Computed values

| Formula | System | Theory | Remark | Product-state length of the newly formed H–O bond [Å] |
|---|---|---|---|---|
| methylated amorphous SiO2 (a model of SiOCH), with 2.8 Si-CH3 and 1.4 OH per nm² | reaction C3H9Si* + NH3 → C3H11NSi + H* at a full inhibitor layer of (dimethylamino)trimethylsilane (bound by SiMe3(NMe2) + H* → SiC3H9* + C2H7N; 0.7 per nm²), 1.45 nm² cell | r²SCAN+rVV10 | one patch of a glass that a learned potential made; the slab may have a lower form | 0.96 |